DFT results

At the PBEsol level, Sb interstitial migration in quartz-type GeO₂ (path: the lowest for long-range travel along one line, charge +3) (remark: not checked against measurements) shows an Em of 0.80 eV.

According to optB86b-vdW on r2SCAN geometries, vacancy-assisted Zn migration in NbC (Fm3̄m, No. 225) (substitutional on the Nb site, paired with V_Nb) (remark: not checked against measurements; activation energies built on it missed their lab check) has a migration barrier in all three dimensions of 4.35 eV and a highest transition-state energy among the impurity hops, referenced to the ground-state impurity–vacancy complex of 0.71 eV.

At the r2SCAN level, In interstitial migration in AlTiN₂ (I4₁/amd, No. 141) (alloy with an ordered atomic arrangement) (remark: not checked against measurements) shows a migration barrier in all three dimensions of 3.16 eV and a solution energy at the highest saddle point, relative to bulk In of 15.98 eV.

According to RPBE, substitutional P–V_Rh pair diffusion along the Σ3 (111)[11̄0] symmetric tilt grain boundary in CsCl-type RhAl (remark: not checked against measurements) has a [11̄0] migration barrier of 1.55 eV, a [112̄] migration barrier of 1.55 eV, a lowest-direction migration energy relative to bulk of -1.54 eV and a migration barrier in the easiest direction minus the bulk's, plus the segregation energy of -3.56 eV.

At the PBEsol on r2SCAN geometries level, Ge migration by the vacancy mechanism in TaN (P-62m) (on Ta's site, paired with a vacancy of Ta) (remark: not checked against measurements; a structure wasn't relaxed in its final electronic state; activation energies built on it missed their lab check) shows a migration barrier Em (∥ [001]) of 4.20 eV, an in-plane (001) migration barrier, upper bound of 5.35 eV, an upper bound on the barrier to 3D long-range migration, Em of 5.58 eV and a highest transition-state energy among the impurity hops, referenced to the ground-state impurity–vacancy complex of 0.86 eV.

At the PBEsol level, He interstitial migration in ZB GaAs (path: the lowest for long-range travel, charge 0) shows an Em of 0.61 eV.

At the RPBE on r2SCAN geometries level, Zn interstitial migration in ZrB₂ (P6/mmm, No. 191) (remark: not checked against measurements) shows a migration barrier Em (∥ [001]) of 3.42 eV, an upper bound on the barrier to 3D long-range migration, Em of 3.52 eV, an energy of the true interstitial relative to the lowest-energy configuration, in which it occupies a host site of 3.28 eV and an interstitial migration energy Em along a path that never takes a substitutional site of 0.24 eV.

According to PBEsol on r2SCAN geometries, vacancy-assisted Bi migration in AlTa₂C (P6₃/mmc, No. 194) (substitutional on the Al site, paired with V_Al) (remark: not checked against measurements; activation energies built on it missed their lab check) has an in-plane migration barrier, (001) plane of 0.71 eV and a highest transition-state energy among the impurity hops, referenced to the ground-state impurity–vacancy complex of 0.50 eV.

According to optB86b-vdW on r2SCAN geometries, vacancy-assisted Mn migration in Al₃Ni₂ (P3̄m1, No. 164) (substitutional on the Al site, paired with V_Al) (remark: not checked against measurements; an upper bound; activation energies built on it missed their lab check) has an in-plane migration barrier, (001) plane of 0.69 eV, an upper bound on the barrier to 3D long-range migration, Em of 1.02 eV and a highest transition-state energy among the impurity hops, referenced to the ground-state impurity–vacancy complex of 0.69 eV.

At the RPBE on r2SCAN geometries level, vacancy-assisted Zr migration in Ta₂C (P3̄m1, No. 164) (substitutional on the Ta site, paired with V_Ta) (remark: not checked against measurements; activation energies built on it missed their lab check) shows an in-plane migration barrier, (001) plane of 3.44 eV, an upper bound on the barrier to 3D long-range migration, Em of 5.84 eV and a highest transition-state energy among the impurity hops, referenced to the ground-state impurity–vacancy complex of 3.44 eV.

At the RPBE on r2SCAN geometries level, vacancy-assisted Ga migration in IrO₂ (P4₂/mnm, No. 136) (substitutional on the Ir site, paired with V_Ir) (remark: not checked against measurements; activation energies built on it missed their lab check) shows a migration barrier in all three dimensions of 4.15 eV and a highest transition-state energy among the impurity hops, referenced to the ground-state impurity–vacancy complex of 2.70 eV.

According to optB86b-vdW on r2SCAN geometries, Mn interstitial migration in Ta₄N₃ (I4/mmm, No. 139) (NaCl-derived structure with ordered structural vacancies) (remark: not checked against measurements; a lower path may be missing) has a migration barrier in all three dimensions of 2.53 eV and a solution energy at the highest saddle point, relative to bulk Mn of 6.96 eV.

At the r2SCAN level, vacancy-assisted Mo migration in Pd₂Si (P6̄2m, No. 189) (substitutional on the Pd site, paired with V_Pd) (remark: not checked against measurements; activation energies built on it missed their lab check) shows a migration barrier Em (∥ [001]) of 1.50 eV, an upper bound on the barrier to 3D long-range migration, Em of 1.57 eV and a highest transition-state energy among the impurity hops, referenced to the ground-state impurity–vacancy complex of 1.41 eV.

According to HSE06, Sb interstitial migration in zircon-type HfSiO₄ (path: the lowest for long-range travel along one line, charge +3) (remark: not checked against measurements) has an Em of 1.94 eV.

According to r2SCAN, Al migration by the vacancy mechanism in NbAl3 (I4/mmm) (self-diffusion) (remark: not checked against measurements; activation energies built on it missed their lab check) has an in-plane migration barrier, (001) plane of 1.04 eV and an upper bound on the barrier to 3D long-range migration, Em of 1.32 eV.

According to PBEsol, diffusion of the pair of substitutional As and a vacancy on Si sites along the Σ19 (331)[1-10] symmetric tilt grain boundary in diamond-cubic Si (charge 0) (remark: not checked against measurements) has a [11̄0] migration barrier of 1.42 eV, a [116̄] migration barrier of 1.81 eV, a lowest-direction migration energy relative to bulk of 0.45 eV and a migration barrier in the easiest direction minus the bulk's, plus the segregation energy of -0.48 eV.

At the r2SCAN level, vacancy-assisted Bi migration in AlRu (Pm3̄m, No. 221) (substitutional on the Al site, paired with V_Al) (remark: not checked against measurements; a structure wasn't relaxed in its final electronic state; an upper bound; activation energies built on it missed their lab check) shows a migration barrier in all three dimensions of 3.63 eV and a highest transition-state energy among the impurity hops, referenced to the ground-state impurity–vacancy complex of 3.23 eV.

At the optB86b-vdW on r2SCAN geometries level, Ag migration by the vacancy mechanism in TaB2 (P6/mmm) (on Ta's site, paired with a vacancy of Ta) (remark: not checked against measurements; an upper bound; activation energies built on it missed their lab check) shows an in-plane migration barrier, (001) plane of 5.54 eV, an upper bound on the barrier to 3D long-range migration, Em of 7.83 eV and a highest transition-state energy among the impurity hops, referenced to the ground-state impurity–vacancy complex of 0.27 eV.

According to optB86b-vdW on r2SCAN geometries, Be interstitial migration in AlTi₂C (P6₃/mmc, No. 194) (remark: not checked against measurements) has an in-plane migration barrier, (001) plane of 0.76 eV, an upper bound on the barrier to 3D long-range migration, Em of 3.94 eV and a solution energy at the highest saddle point, relative to bulk Be of 1.09 eV.

According to RPBE, diffusion of the pair of substitutional Ag and a vacancy on Al sites along the Σ5 (310)[001] symmetric tilt grain boundary in L12 Al3Sc (remark: not checked against measurements) has a [001] migration barrier of 0.97 eV, a [13̄0] migration barrier of 2.21 eV, a lowest-direction migration energy relative to bulk of 0.01 eV and a migration barrier in the easiest direction minus the bulk's, plus the segregation energy of -1.25 eV.

According to r2SCAN, Co interstitial migration in ZrSi₂ (Cmcm, No. 63) (c < a < b setting) (remark: not checked against measurements) has a migration barrier Em (∥ [001]) of 3.78 eV, an in-plane (010) migration barrier, upper bound of 3.81 eV, an upper bound on the barrier to 3D long-range migration, Em of 4.99 eV and a solution energy at the highest saddle point, relative to bulk Co of 2.52 eV.

At the RPBE level, the Mo adatom on Mo/Si-terminated C11b MoSi2(103) (ideal cut) (remark: the same calculation in r2SCAN missed its lab check on pure metals' adatoms; its lowest form is Mo on Si's site plus Si adatom; this ideal face wouldn't be stable in equilibrium) shows an energy barrier to migration parallel to [010] of 0.44 eV and a saddle-point energy for migration along [010] relative to the path's lowest metastable state of 0.28 eV.

At the r2SCAN level, In migration by the interstitial mechanism in TiB2 (P6/mmm) (remark: not checked against measurements) shows an in-plane migration barrier, (001) plane of 3.56 eV, an upper bound on the barrier to 3D long-range migration, Em of 3.91 eV, an energy of the true interstitial relative to the lowest-energy configuration, in which it occupies a host site of 3.25 eV and an interstitial migration energy Em along a path that never takes a substitutional site of 0.31 eV.

At the optB86b-vdW on r2SCAN geometries level, vacancy-assisted Sc migration in Hf (P6₃/mmc, No. 194) (substitutional on the Hf site, paired with V_Hf) (remark: not checked against measurements) shows a migration barrier in all three dimensions of 0.96 eV, a highest transition-state energy among the impurity hops, referenced to the ground-state impurity–vacancy complex of 0.77 eV and a solute–vacancy binding energy (positive = attractive) of 0.00 eV.

According to HSE06, Ru interstitial migration in C-type Y₂O₃ (path: the lowest for long-range travel, charge +1) (remark: a change of spin could lower the barrier; not checked against measurements) has an Em of 2.46 eV and a migration volume (positive if pressure raises the barrier) of 4.6 Å³.

According to r2SCAN, diffusion of the interstitial O along the coincidence interface of tetragonal WSi2(110) with N-terminated TiN(111) (commensurate 4:9 interface supercell, rotated 0.2°, TiN strained 1.2%/0.4%) (remark: this method missed its lab check; an idealized interface; some host atoms leave their sites in the lowest form) has a [1̄11] migration barrier of 1.46 eV, an in-plane migration barrier perpendicular to [1̄11] of 1.46 eV, a lowest-direction migration energy relative to bulk of 0.51 eV and a migration barrier in the easiest direction minus the bulk's, plus the segregation energy of -3.69 eV.

According to r2SCAN, vacancy-assisted Sc migration in MoN (Pnma, No. 62) (on the Mo site, paired with a V_Mo, axes b < c < a) (remark: not checked against measurements; the perfect host can distort, which makes this less sure; a structure wasn't relaxed in its final electronic state; activation energies built on it missed their lab check) has an in-plane migration barrier, (100) plane of 3.05 eV, an upper bound on the barrier to 3D long-range migration, Em of 3.44 eV and a highest transition-state energy among the impurity hops, referenced to the ground-state impurity–vacancy complex of 2.18 eV.

According to PBEsol, diffusion of the interstitial N along the coincidence interface of RuAl(110) with Ta-terminated WC-type TaN(0001) (matched at 6:10 surface cells, rotated by 24.7°, TaN strained by 1.6% and -0.5%) (remark: the same calculation in r2SCAN missed its lab check; an idealized interface) has a [001] migration barrier of 1.77 eV, a [11̄0] migration barrier of 1.77 eV, a lowest-direction migration energy relative to bulk of -0.03 eV and a migration barrier in the easiest direction minus the bulk's, plus the segregation energy of -1.66 eV.

At the r2SCAN level, W interstitial migration in IrSi (Pnma, No. 62) (lattice parameters b < a < c) (remark: not checked against measurements) shows a migration barrier Em (∥ [010]) of 1.51 eV, an in-plane migration barrier, (100) plane of 1.53 eV, a migration barrier in all three dimensions of 1.57 eV and a solution energy at the highest saddle point, relative to bulk W of 5.09 eV.

According to RPBE on r2SCAN geometries, Ge migration by the vacancy mechanism in WC (P-6m2) (on W's site, paired with a vacancy of W) (remark: not checked against measurements; activation energies built on it missed their lab check) has an in-plane migration barrier, (001) plane of 3.34 eV, an upper bound on the barrier to 3D long-range migration, Em of 4.03 eV and a highest transition-state energy among the impurity hops, referenced to the ground-state impurity–vacancy complex of 0.37 eV.

According to HSE06, Si interstitial migration in zinc-blende ZnS (path: the lowest for long-range travel, charge 0) (remark: not checked against measurements) has an Em of 0.64 eV.

At the r2SCAN level, Ar interstitial migration in sinoite (Si₂N₂O) (path: the lowest for long-range travel along one line, charge 0) (remark: not checked against measurements) shows an Em of 0.81 eV, a migration volume (positive if pressure raises the barrier) of 1.5 Å³, a strain derivative of the migration barrier for biaxial strain in the (001) plane (tensile positive) of -58 meV/% and a strain derivative of the migration barrier for uniaxial stress along [100] (tensile strain positive) of 3 meV/%.